Computed values

* MnI2O6 (space group P21), N_O (site 6 of 6), 4.17% N: PBEsol+DMFT (remark: not the ground state) largest lasting moment of a d shell in the paramagnet 4.815 μB, largest instantaneous moment of a d shell 4.834 μB
* CuZr2P (space group Amm2), Ag_Cu, 1 in 7: MACE-MPA-0 (machine-learned potential) substitution energy 1.09 eV
* Li2BaSiSSe3 (space group Cm), Br substituting for Se (site 1 of 2), 1 in 12: GGA-PBEsol net spin moment of the cell 1 μB, largest spin moment on one atom 0.241 μB
* K2NiF4-type Ca2SiO4 (space group I4/mmm): vdW-DF2 calculated widest gap near the Fermi level 4.446 eV, calculated gap between filled and empty levels 4.446 eV
* GaMo2C MAX phase, Cu_Ga, 1 in 8: r²SCAN density of states within about 0.4 eV of the Fermi level 0.535 states/eV per atom
* Al4Ni3Ru (space group Cmmm), Ir_Ru, 1 in 4: optPBE-vdW density of states within about 0.4 eV of the Fermi level 0.467 states/eV per atom
* alpha-SrSiO3 (space group C2/c), Y_Sr (site 1 of 2), 1 in 6: r2SCAN+D3(BJ)-ATM (remark: doubtful: it includes the strain energy of another functional's geometry) substitution energy 1.91 eV
* W2Ta2S7Te (space group P1), V_S^{0} (site 2 of 7), 24-atom cell, from the pure elements: PET-OMat-S (machine-learned potential) (remark: doubtful: it includes the strain energy of another functional's geometry) formation energy 3.48 eV
* Al6BP7 (space group R3m), Se_P (site 4 of 7), 1 in 21: BEEF-vdW (remark: doubtful) net spin moment of the cell 0.483 μB, largest spin moment on one atom 0.007 μB
* cubic Cu5Gd, Mn_Cu (6-fold site), 1 in 20: GGA-PBEsol substitution energy 0.79 eV
* Fe2Pd6Au (space group Fmmm): GGA-PBEsol magnetic moment 0.89 μB/atom
* ZnCdMg4Se6 (space group P2/m), V_Se^{0} (site 2 of 4), 48-atom cell: N12 calculated widest gap near the Fermi level 0.557 eV, calculated gap between filled and empty levels 0.557 eV